{"compound": "orthorhombic Al5As4Sb", "space_group": "Imm2", "method": "DFT (PBEsol)", "formation energy from the elements [eV/atom]": -0.36}
{"compound": "BiO2", "space_group": "P42/mnm", "system": "started as Imma", "method": "MS-B86bl", "formation energy from the elements [eV/atom]": -0.78}
{"compound": "tetragonal Na2CaSiSe4", "space_group": "I-42m", "method": "MS2", "remark": "doubtful: it includes the strain energy of another functional's geometry", "formation energy from the elements [eV/atom]": -1.15}
{"compound": "Sc2GeS4", "space_group": "C2/m", "method": "MACE-MPA-0 (machine-learned potential)", "formation energy from the elements [eV/atom]": -1.40}
{"compound": "Hf5BSn3", "space_group": "P63/mcm", "method": "DFT (PBEsol)", "formation energy from the elements [eV/atom]": -0.61}
{"compound": "monoclinic TiV3Co4Ge4", "space_group": "Pm", "method": "N12", "formation energy from the elements [eV/atom]": -0.59}
{"compound": "monoclinic Ba2Y2O5", "space_group": "C2/m", "method": "DFT (PBEsol)", "formation energy from the elements [eV/atom]": -3.21}
{"compound": "trigonal In2Al2NAs3", "space_group": "P3m1", "method": "MACE-MPA-0 (machine-learned potential)", "formation energy from the elements [eV/atom]": -0.24}